DFT results

Pd segregant at the N-terminated Cu(111)/TiN(111) coincidence interface, most stable site, one solute atom per 0.66 nm², matched at 4:3 surface cells, rotated by 30°, TiN strained by -2.4% and -2.4%
functional: r²SCAN
remark: an idealized interface, with no sites tried inside the TiN
shortest Pd-Cu distance from the solute: 2.56 Å
Bader charge of the Pd solute: -0.41 e
Hirshfeld magnetic moment of the Pd solute: 0.00 μB
Voronoi volume of the Pd solute: 12.1 Å³